N substituting for O near the a-HfO$_{2}$/a-In$_{3}$GaZn$_{2}$O$_{8}$ interface, 0.5 Å from interface 1 in a-HfO$_{2}$, coordinated by 2 Hf, 1 In and 1 Zn | HSE06 (remark: one site in one model) | net magnetic moment (spin only) in charge state +2: 1 Bohr magnetons | distance from the N atom to its nearest bonded neighbor, O, in the +2 charge state: 1.336 Å | net atomic charge on the N atom from IAO population analysis, charge state +2: -0.48 e | largest atomic Hirshfeld spin population, on N, charge state +2: 0.49 Bohr magnetons
near-interface V_Si in the Si(001)/SiO$_{2}$ system, interface model 3, Si side of interface 1, 2.1 Å in, site bound to 4 Si | HSE06 (remark: one site in one model; the defect moves or rebonds away from this site; its rebonding leaves an atom further out short of a bond) | net magnetic moment (spin only) in charge state 0: 0.00 Bohr magnetons | d(Si–Si), shortest across the vacancy in the 0 charge state: 2.40 Å
As on Si's site near the interface of SiO2 on the polar faces of 4H-SiC, 2.5 Å into the amorphous SiO2 from interface 2, the C face, (000-1), of 4H-SiC against SiO2, at a site bonded to 1 C + 3 O | HSE06 (remark: one site in one model) | net magnetic moment (spin only) in charge state -1: 0.00 Bohr magnetons | distance from the As atom to its nearest bonded neighbor, O, in the -1 charge state: 1.746 Å | net atomic charge on the As atom from IAO population analysis, charge state -1: 1.33 e
O vacancy with extra NH, near the a-HfO$_{2}$/a-SiO$_{2}$ interface, 1.2 Å deep in a-HfO$_{2}$, measured from interface 1 | HSE06 (remark: one site in one model; the passivant doesn't stay bonded at the defect; its depth differs with its charge) | net magnetic moment (spin only) in charge state +5: 1 Bohr magnetons | largest atomic Hirshfeld spin population, on N, charge state +5: 0.51 Bohr magnetons
interstitial H near the HfO$_{2}$/GaN(0001) interface, 1.0 Å into amorphous HfO$_{2}$ from interface 1, Ga face (0001) of GaN against HfO$_{2}$, bonded to 1 O at charge +1 and to 2 Hf at charge -1 | HSE06 (remark: one site in one model) | net magnetic moment (spin only) in charge state +1: 0.00 Bohr magnetons | distance from the H atom to its nearest bonded neighbor, O, in the +1 charge state: 0.978 Å | net atomic charge on the H atom from IAO population analysis, charge state +1: 0.36 e
interstitial-type O defect near the boundary of non-crystalline Al$_{2}$O$_{3}$ on non-crystalline InGa$_{3}$Zn$_{2}$O$_{8}$, 4.4 Å deep in a-InGa$_{3}$Zn$_{2}$O$_{8}$ from interface 1, 1 In + 2 O bonded in charge state +2, 1 Ga + 1 In + 1 Zn bonded in charge state -2 | HSE06 (remark: one site in one model; the defect moves or rebonds away from this site; its depth differs with its charge) | net magnetic moment (spin only) in charge state -2: 0.00 Bohr magnetons | distance from the O atom to its nearest bonded neighbor, Ga, in the -2 charge state: 1.853 Å | net atomic charge on the O atom from IAO population analysis, charge state -2: -0.96 e
an As vacancy near the interface of pseudomorphic Al0.25Ga0.75As on GaAs(001), 2.1 Å into the Al0.25Ga0.75As from interface 1, at a site bonded to 1 Al + 3 Ga | HSE06 (remark: one site in one model) | net magnetic moment (spin only) in charge state 0: 1 Bohr magnetons | shortest distance between neighbouring atoms across the vacancy, Al-Ga, charge state 0: 3.02 Å | largest atomic Hirshfeld spin population, on Ga, charge state 0: 0.23 Bohr magnetons
silicon substituted for carbon near the interface of Al$_{2}$O$_{3}$ with the (0001) face of 4H-SiC, C-face 4H-SiC (000$\bar{1}$) with Al$_{2}$O$_{3}$, interface 2, site 0.5 Å inside the 4H-SiC bonded to 1 O atoms and 3 Si atoms | HSE06 (remark: one site in one model; involves a charge that breaks a bond of the interface's own) | net magnetic moment (spin only) in charge state -1: 1 Bohr magnetons | distance from the Si atom to its nearest bonded neighbor, O, in the -1 charge state: 1.611 Å | net atomic charge on the Si atom from IAO population analysis, charge state -1: 0.54 e | largest atomic Hirshfeld spin population, on Si, charge state -1: 0.25 Bohr magnetons
one N atom on free-standing single-layer 1H-WS$_{2}$ with an opposite-face S divacancy of minimal separation, permeation TS | RPBE-D3(0) on r²SCAN+rVV10 geometries (remark: bonds of the sheet break open) | total spin magnetic moment: 1 Bohr magnetons
O vacancy in the near-interface region of SiO$_{2}$ on strained Si$_{0.75}$Ge$_{0.25}$(110) (matched to Si), 0.7 Å from interface 1 in a-SiO$_{2}$, coordinated by 2 Si | HSE06 (remark: one site in one model) | net magnetic moment (spin only) in charge state 0: 0.00 Bohr magnetons | d(Si–Si), shortest across the vacancy in the 0 charge state: 2.53 Å
one S atom on free-standing graphene with a trivacancy, permeation TS | rev-vdW-DF2 on r²SCAN+rVV10 geometries (remark: bonds of the sheet break open; the top is a crossing of two spin states, not a saddle) | total spin magnetic moment: 2 Bohr magnetons
interstitial H near Si$_{3}$N$_{4}$ on polar Al$_{0.25}$Ga$_{0.75}$N faces, 0.1 Å deep in a-Si$_{3}$N$_{4}$ from interface 2 with the (000$\bar{1}$) N face of Al$_{0.25}$Ga$_{0.75}$N, coordination 1 N (q = +1), 1 Si (q = -1) | HSE06 (remark: one site in one model; its depth differs with its charge) | net magnetic moment (spin only) in charge state -1: 0.00 Bohr magnetons | distance from the H atom to its nearest bonded neighbor, Si, in the -1 charge state: 1.476 Å | net atomic charge on the H atom from IAO population analysis, charge state -1: -0.15 e
interstitial H near the interface of pseudomorphic Si on Si0.75Ge0.25(001), 6.8 Å on the Si side of interface 1, coordinated by 2 Si at charge +1 and by 1 Si at charge -1 | HSE06 (remark: one site in one model) | net magnetic moment (spin only) in charge state 0: 1 Bohr magnetons | distance from the H atom to its nearest bonded neighbor, Si, in the 0 charge state: 1.630 Å | net atomic charge on the H atom from IAO population analysis, charge state 0: -0.11 e | largest atomic Hirshfeld spin population, on Si, charge state 0: 0.18 Bohr magnetons